ωB97M-V/SMD//B3LYP-D4 predicts that the aqueous cleavage of the Si-O bond of Si(OH)3-OAs(OH)2 (a cluster model of arsenic-doped oxide) by acid hydrolysis with H3O⁺ (plus 3 explicit H2O, etchant conc. 1 M, proceeding associatively) (remark: this method missed its lab check; probably too high, as the hydronium must stay beside the bond) has a gas-phase electronic component of the free-energy barrier at 25 °C of -57.2 kJ/mol, a continuum solvation contribution to the Gibbs energy of activation at 25 °C of 65.9 kJ/mol, a ZPE contribution to ΔG‡ at 25 °C of 8.4 kJ/mol, a thermal enthalpy contribution to the Gibbs free energy of activation at 25 °C of -6.5 kJ/mol and an entropic component of the activation free energy (−TΔS, 25 °C) of 67.5 kJ/mol.

harmonic transition-state theory on optB88-vdW//rev-vdW-DF2 predicts that dissociation of adsorbed SiFI<sub>2</sub> into SiFI* and I* on Si-terminated TaSi<sub>2</sub>(10-12) (remark: the same calculation in rev-vdW-DF2 missed its lab check on barriers) has a log10 of the forward rate coefficient in s⁻¹ at 200 °C of 11.5, a log10 of the forward rate coefficient in s⁻¹ at 300 °C of 11.7 and a log10 of the forward rate coefficient in s⁻¹ at 400 °C of 11.8.

r²SCAN on HSE06 geometries predicts that Mg<sub>Ti</sub> in anatase TiO<sub>2</sub> in No. 141 (charge -1, spin 1/2, about C2v symmetry, nucleus: Mg with 6 O at 2.01 to 2.18 Å, part of the defect, 2.18 Å from the atom with the most spin) (remark: this charge is never the stable one; the isotropic part lacks core polarization) has an A<sub>iso</sub>(²⁵Mg) of 1.47 MHz and a b(²⁵Mg) = (A∥ − a)/2 of -0.22 MHz.

B2GP-PLYP-D3(BJ)//ωB97X-D3(BJ) predicts that the gas-phase dissociation GeCl3(OtBu) → GeCl2(OtBu) + Cl (remark: not checked against measurements) has a BDE at 0 K of 3.85 eV.

HSE06 hybrid DFT predicts that Pca21-phase ZrO<sub>2</sub> doped with 6.25% Gd and 3.12% Ce (cation-site basis) and containing 1.56% compensating O vacancies (O-site basis) (fully relaxed, single Zr<sub>29</sub>Gd<sub>2</sub>CeO<sub>63</sub> SQS) (remark: not checked against measurements) has a K<sub>VRH</sub> of 200 GPa and a Hill-averaged shear modulus of 95 GPa.

RPBE gives the Σ29 (423)[11-2] symmetric tilt grain boundary in bcc Ta (remark: not checked against measurements) a separation work of 3.80 J m-2.

HSE06 hybrid DFT predicts that orthorhombic Pca2_1 Hf<sub>0.5</sub>Zr<sub>0.5</sub>O<sub>2</sub>:Y (6.25% of cation sites) with compensating vacancies on 1.56% and additional uncompensated vacancies on 1.56% of the O sites (fully relaxed, single Hf<sub>15</sub>Zr<sub>15</sub>Y<sub>2</sub>O<sub>62</sub> SQS) (remark: not checked against measurements) has an a-axis lattice constant of 5.269 angstrom, a b-axis lattice parameter of 5.062 angstrom and a lattice parameter c of 5.093 angstrom.

harmonic transition-state theory on r²SCAN+rVV10//rev-vdW-DF2 predicts that the reaction Mo(Cp)* + H* → Mo* + CpH* on Si-terminated Mo3Si(110) (remark: the same calculation in rev-vdW-DF2 missed its lab check on barriers; only an estimate, as no saddle converged) has a log10 k<sub>b</sub> (s⁻¹ per site, unit coverages) at 300 °C of 5.3.

LAK on r²SCAN geometries gives an In atom (neighbours O at 2.06, 2.13, 2.16, 2.20, 2.30 and 2.32 Å; nearest metal Ga at 3.04 Å; 4.37 Å from the defect) at an O vacancy (charge +1; the missing O was bonded to 1 In and 2 Ga; nearest metals Ga at 1.7 Å, In at 2.1 Å, Ga at 2.4 Å, Ga at 2.7 Å and Ga at 3.5 Å) in a-InGaO (In:Ga = 3:1) (remark: a learned potential made the glass; this form is never the stable one in HSE06) a s-orbital spin population in the atom's PAW sphere of 0.002 electrons, a p contribution to the atom's net spin in its projector augmented-wave (PAW) sphere of 0.000 electrons and an atomic d spin population ρ<sub>d</sub> within the PAW radius of 0.000 electrons.

r²SCAN+rVV10//rev-vdW-DF2 gives the dissociation of adsorbed AlH<sub>2</sub>I into adsorbed AlHI and H on the Al/Sc-terminated Al<sub>3</sub>Sc(111) surface (remark: the same calculation in rev-vdW-DF2 missed its lab check) an activation energy from the adsorbed reactant of 0.02 eV and an E<sub>TS</sub> − E(gas-phase reactant) of -2.03 eV.

rev-vdW-DF2 gives Pt(cod) adsorbed on Pt(111) (cod: 1,5-cyclooctadiene) (remark: this method missed its lab check) a formation energy relative to Pt(s), CH<sub>4</sub>(g) and H<sub>2</sub>(g) of 6.01 eV.

HSE06 on r²SCAN geometries predicts that 1/2[1-10](110) slip in InAs in No. 216 (remark: not checked against measurements; the cell has little or no gap) has a γ<sub>usf</sub>, relaxed parallel as well as perpendicular to the slip plane of 1027 mJ/m².